First-principles data

compound & symmetry & functional & remark & heat of formation [eV atom⁻¹] \\
\hline
ordered Ba$_{0.5}$Ca$_{0.5}$N$_{2}$ & C2 & DFT-PBEsol & - & -0.63 \\
LaHf$_{2}$Zn$_{3}$In$_{6}$ & C2/m & SOGGA & - & -0.25 \\
Cd$_{3}$Au$_{3}$Ag$_{2}$ & C2/m & PBEsol+D3(BJ) & doubtful: it includes the strain energy of another functional's geometry & -0.11 \\
ordered Sc$_{0.5}$Ga$_{0.125}$Al$_{0.375}$N & R3m & r2SCAN+D3(BJ) & doubtful: it includes the strain energy of another functional's geometry & -1.66 \\